Calculated properties

According to transition-state theory on r2SCAN+rVV10, the reaction Nb-O + H2S → Nb-SH + H-O of one molecule with one Nb-O bond in amorphous Nb2O5 (at one 2.01 Å bond picked as typical, with the attacked Nb bonded to 5 O, and the leaving O to 2 Nb at an angle of 141° to the bond) (remark: not checked against measurements; a learned potential made the glass; other bonds change too; includes the molecule's move from another atom, where it may react more easily; the attacked bond doesn't fully break; no tunnelling or back reaction) has a log10 of the frequency factor in s⁻¹ at 25 °C, zero-point term included of 14.1, a log10 of the frequency factor in s⁻¹ at 400 °C, zero-point term included of 13.4 and a log10 of the frequency factor in s⁻¹ at 900 °C, zero-point term included of 13.2. According to RPBE, grain boundary diffusion of B along the Σ5 (210)[001] symmetric tilt grain boundary in fcc Cu (remark: the same calculation in r2SCAN missed its lab check) has a diffusion activation energy along [001], including any defect formation of 0.83 eV. At the rev-vdW-DF2 level, the reaction Ta((CH3)3CN)(HN(CH3)2)(NH)* → Ta((CH3)3CN)(NH)* + HN(CH3)2* on N-terminated ε-TaN(10-11) (remark: this method puts whole depositions too far uphill) shows a reaction energy with each species adsorbed separately of 0.07 eV. According to HSE06, the complex formed by carbon incorporated on the oxygen sublattice and tantalum incorporated on the hafnium sublattice in m-hafnium(IV) oxide (charge -2, spin 1/2, on the O site with 4 Hf at a mean 2.20 Å, about C1 symmetry, nucleus: Hf with 7 O at 2.05 to 2.27 Å, 3.4 Å from the atom with the most spin) (remark: hardly checked against measurements for such a metal; the isotropic part lacks core polarization) has an isotropic component of the ¹⁷⁷Hf hyperfine tensor of 8.50 MHz and a ¹⁷⁷Hf dipolar HFC A_dip (A∥ = A_iso + 2A_dip) of -0.28 MHz. According to PBEsol + Landauer transport, Mg at the Σ11 (113) symmetric tilt boundary about [1-10] in fcc Rh (on Rh sites, solute coverage 1.19 atoms/nm²) (remark: the same calculation in r2SCAN missed its lab check on pure metals' clean boundaries; may not be converged) has a change in specific resistance relative to the clean grain boundary of 0.067 fΩ m², a specific resistance of 0.268 fΩ m², a mean probability of electron backscattering at the interface of 38.7 % and a Landauer G/A of 1.441 ×10¹⁵ S/m². According to HSE06+D3(BJ), an O vacancy near the interface of amorphous SiO2 on monolayer MoS2 (6.1 Å into the amorphous SiO2 from interface 1, at a site bonded to 2 Si) (remark: one site in one model; this method missed its lab check) has an isotropic 29Si hyperfine parameter at the most spin-polarized atom in charge state +1 of -1190.6 MHz. At the r2SCAN level, Ga at the coincidence interface of Cu(111) with N-terminated TiN(111) (one solute atom per 0.66 nm², matched at 4:3 surface cells, rotated by 30°, TiN strained by -2.4% and -2.4%) (remark: not checked against measurements; an idealized interface, with no sites tried inside the TiN) shows a solute segregation energy to the lowest-energy site from a substitutional site in bulk Cu (negative if bound) of 0.02 eV. According to PBEsol ΔSCF on HSE06 geometries, an N atom (bonded to 1 Al at 1.87 Å and 3 Ga at 1.92 to 1.95 Å; 3.1 Å from the defect's centre; 3.9 Å into the Al0.25Ga0.75N from the interface at the metal face (0001) of Al0.25Ga0.75N) at a Ga dangling bond (backed by three N) with Si in place of the Ga (charge +1; spin moment 1 μB; 0.8 Å into the Al0.25Ga0.75N from the interface at the metal face (0001) of Al0.25Ga0.75N) in a stack of Al0.25Ga0.75N/SiO2 heterostructure formed on the polar surfaces of Al0.25Ga0.75N (remark: atoms' shifts narrowly missed their lab check; one small model of the interface) has an initial-state contribution to the N 1s core-level shift relative to the mean line position inside defect-free Al0.25Ga0.75N of 0.34 eV and a screening part of ΔBE(N 1s) vs. avg. BE inside defect-free Al0.25Ga0.75N of 0.08 eV. At the r2SCAN level, an O atom (bonded to 2 Ga and 1 Zn; to 2 Ga and 2 Zn without the defect; 3.00 Å from the defect) at an O vacancy with one H 3.9 Å away (charge -1; as H on metal; the missing O was bonded to 1 Ga and 3 Zn; the metals nearest to the vacant site are Zn at 1.5 Å, Zn at 1.6 Å, Zn at 1.8 Å, Zn at 2.0 Å and Zn at 3.3 Å) in amorphous Ga-Zn oxide (Ga:Zn = 1:2) (remark: not checked against measurements; a learned potential made the glass; metals trap two of the electrons, and in HSE06 such forms are almost never as stable as charge +1; without the cell's charged background, about 0.2 eV higher per unit of positive charge; with the core hole its sign may differ) shows an O 1s binding energy shift in the initial-state approximation, relative to the O mean in the pristine film of 0.25 eV and an initial-state O 1s core-level shift (CLS) from the same atom's binding energy in the pristine structure of -0.39 eV. According to CCSD(T)//ωB97X-D3(BJ), the homogeneous gas-phase protolytic reaction between TaF3I2 and HI producing TaF2I3 and HF (remark: the same calculation in ωB97M-V missed its lab check on activation energies; its basis overbinds saddles with such heavy atoms, so the barrier is probably too low) has an activation enthalpy ΔH‡ at 298 K for the singlet pathway from isolated reactants of 32.1 kJ mol⁻¹. At the RPBE//r2SCAN+rVV10 level, the etch reaction SrF2(s) + CF3COOH(g) → SrF(CF3COO)(g) + HF(g) of periodic bulk crystal of SrF2 (space group Fm-3m) (remark: only r2SCAN+rVV10 has a lab check's verdict) shows a net reaction energy per atom removed of 2.84 eV. According to a mean-field microkinetic model on optB88-vdW//rev-vdW-DF2 (worse than guessing on published processes), thermal ALD of RuAl on the Al/Ru termination of RuAl(110) with Ru(acac)3 in the first half-cycle and Al(C2H5)3 in the second (doses: 10 Pa for 2 s then 100 Pa for 10 s, with 5 s purges, acac: acetylacetonate) (remark: this model missed its lab check; the precursor already loosens a ligand as it lands; the model has no sink for the precursor's carbon, so any that stays limits growth; no growth of RuAl, with solid Al2O3 favoured; that may be false, as this functional puts deposition too far uphill; the co-reactant alone keeps depositing its own metal) has a net growth per cycle of aluminum at a deposition temperature of 300 °C of 0.037 atoms/nm² and a net growth per cycle of ruthenium at a deposition temperature of 300 °C of 0.00 atoms/nm². At the ωB97M-V/SMD//B3LYP-D4 level, the aqueous In(OH)2(H2O)-PH2 + OH⁻ reaction (In–P cleavage, InP cluster model) (explicit solvation by 6 extra waters, 1 molar etchant, hydrolytic mechanism) (remark: this method missed its lab check; includes the metal's uptake of water; the metal may hold too few waters) shows a ΔE_elec of the reactant complex vs. separated reactants of -126.9 kJ mol⁻¹, an electronic energy of the first transition state relative to the separated reactants (In-P breaks) of -14.0 kJ/mol, an electronic energy of the intermediate relative to the separated reactants (with the bond broken and no new group other than water on the metal) of -31.0 kJ/mol, an electronic energy ΔE of the second TS (transfer of H) measured from the separated reactants of -14.6 kJ mol⁻¹ and an Eel(product complex) − Eel(separated reactants) of -75.7 kJ mol⁻¹. According to optB86b-vdW, a bilayer of GaSe-type GaInS2 (S-In-Ga-S from the bottom) on GaSe in AbbA BccB stacking (atomic planes listed from the bottom, A/B/C for anions, layers strained to share one in-plane unit cell) (remark: not checked against measurements) has a computed VBM–CBM gap of 1.11 eV. According to RPBE ΔSCF on r2SCAN+rVV10 geometries, a surface Co atom (bonded to 9 Co, and to N of the adsorbate; 0.2 Å above the adsorbate-free surface's top heavy atom) beside intact adsorbed HNMe2 on bare Co(0001) (coverage 1.19 per nm²) (remark: its lab check passed, but had no case like this; its calibration, in a metal, may not carry over; about the mean of a spin-split line) has a Co 2p3/2 core-level binding energy relative to EF (calibrated against one experimental peak) of 778.18 eV. At the PBE0-D3(BJ)//ωB97X-D3(BJ) (ωB97X-V for some structures) level, the reactant complex of the gas-phase addition MoO2(acac)2 + BCl3 → MoO(BCl2O)(acac)2Cl (singlet; acac: acetylacetonate) (remark: not checked against measurements) shows an enthalpy change from the free reactants at 298 K of -87.2 kJ mol⁻¹. At the r2SCAN molecular dynamics level, one impact of a neutral 5 eV H atom on GaN(0001) at an Cl coverage of 3/4 relative to the outermost Ga atoms (θ = 0°, impact point 0.1 Å from the uppermost Ga atom, impact parameters 1.78 Å and 1.85 Å to two Cl atoms at +1.8 Å and +1.8 Å relative to the top, Ts = 0 K) (remark: not checked against measurements; one trajectory, not a mean) shows a final count N_broken of broken slab bonds of 0.00. According to r2SCAN+rVV10, the band of the Ir-H stretch of IrH bonded to 9 Ir (one mode per cell) at the reacting site before the step Et* + H* → C2H6 (earlier: C2H6 dissociates at a bond to H) on bare Ir(111) (1.0 nm² cell) (remark: such values missed their lab check in r2SCAN+rVV10) has an ω_harm of 2198 cm-1, a Morse-estimated fundamental ν01 of 2114 cm-1 and a harmonic vibrational frequency upon H-to-D isotopic substitution of 1558 cm-1. At the r2SCAN+rVV10 level, SiMe3Cl adsorbed on TiN(111), with a full layer of F in the places of the next N (undissociated, 1.08 molecules/nm²) (remark: an idealized termination; at best metastable, as a reacted form is lower in r2SCAN+rVV10) shows a net atoms-in-molecules (Bader) charge on the adsorbate of 0.02 e and a change in work function on adsorption (ΔΦ) of -0.34 eV. According to DD-PBE0 on r2SCAN geometries, an additional Ni atom in organosilicate glass (SiCOH) containing one CH3 group for every three Si (charge state +1, EF at midgap, averaged over the lowest-energy site of each cell) (remark: not checked against measurements; the glass is a bond-switching model) has a solution energy relative to a free Ni atom of -1.80 eV. At the PBEsol on HSE06 geometries level, the complex formed by lithium incorporated on the aluminum sublattice and a nitrogen vacancy defect in wurtzite aluminium nitride (charge +2, spin 1/2, about Cs symmetry, nucleus: Al with 4 N at 1.87 to 1.88 Å, 1.88 Å from the atom with the most spin) (remark: the isotropic part lacks core polarization) shows an isotropic hyperfine parameter a for ²⁷Al of -18.2 MHz and an axial part b of the aluminum-27 hyperfine interaction (A∥ = A_iso + 2b) of 0.96 MHz. At the PBEsol ΔSCF on r2SCAN+rVV10 geometries level, a C atom (in C16H41HfN4; bonded to 2 H, N and C; C-N 1.46 Å, C-C 1.53 Å; one of 7 alike) of reacted Hf(NEt2)4 (turned into C16H41HfN4 (with H from the slab, on O)) on OH-terminated amorphous Al2O3 (7.2 OH nm⁻²) (coverage = 0.45/nm2) (remark: its lab check passed, but had no case like this; one small patch, and a learned potential made the glass; the surface is metastable, as it has a lower form; other products may be lower) shows a C 1s core ionization energy (relative to the vacuum level of the surface with no adsorbate, calibrated using one experimental peak) of 290.34 eV. According to rev-vdW-DF2, the elementary step AlH(CH3)2* + NiCl2* → AlH(CH3)2Cl* + NiCl* on Al-terminated NiAl(100) (remark: this method puts whole depositions too far uphill; a bond is so stretched that an adsorbate may be little more than its pieces) has a reaction energy with each species adsorbed separately of 0.01 eV. According to HSE06, a V_O–2H complex near the o-HfO2(100)/a-SiO2 interface (located 0.7 Å inside the orthorhombic HfO2 layer from interface 1) (remark: one site in one model; a lower state of another sort isn't counted; not checked against measurements) has a binding energy (positive if bound) relative to 2 separate atoms of interstitial H 6.1 Å into the orthorhombic HfO2 (Fermi level at mid-gap of orthorhombic HfO2) of 1.16 eV.